r2SCAN+rVV10 gives La4Pt3Te (P63/mmc, no. 194) a formation energy per atom of -1.35 eV/atom.

r2SCAN gives oP10-iron tetraboride a formation energy per atom of -0.09 eV/atom.

r2SCAN+rVV10 predicts that Sc2BiO (P4/nmm) has a formation energy per atom of -2.05 eV/atom.

When ScAs (Fm-3m) is measured, the formation enthalpy is -268 kJ/mol (298 K). PBEsol predicts that rock-salt scandium arsenide (Fm-3m, no. 225) has a formation energy per atom of -1.42 eV/atom.

r2SCAN+rVV10 predicts that NaBa3In (Cmcm) has a formation energy per atom of -0.24 eV/atom.

r2SCAN predicts that FeRh4Ge2 (I4/mmm, no. 139) has a formation energy per atom of -0.31 eV/atom.

r2SCAN+rVV10 gives NaGeSbTe3 (P3m1, no. 156) a formation energy per atom of -0.36 eV/atom.

r2SCAN+U gives Sr7Cu8RhO16 (I4/mmm, no. 139) a formation energy per atom of -1.76 eV/atom.

r2SCAN+D4 gives Ta2Te3 (C2/m, no. 12) a formation energy per atom of -0.42 eV/atom.

r2SCAN gives K2NiF4-type Sr2CoO4 a formation energy per atom of -2.29 eV/atom.

LDA gives Ti6C5 (C2/m, no. 12) a formation energy per atom of -0.94 eV/atom.

r2SCAN+U predicts that Ba3Fe10SnO20 (C2/m, no. 12) has a formation energy per atom of -2.01 eV/atom.

r2SCAN predicts that CrTe5 (P2/m, no. 10) has a formation energy per atom of -0.13 eV/atom.

HSE06 predicts that Na2ZnPtO4 (P2/c, no. 13) has a formation energy per atom of -1.27 eV/atom.

r2SCAN predicts that Y4NiRh3 (Pm, no. 6) has a formation energy per atom of -0.72 eV/atom.

r2SCAN predicts that ZrSb (P63/mmc) has a formation energy per atom of -0.79 eV/atom.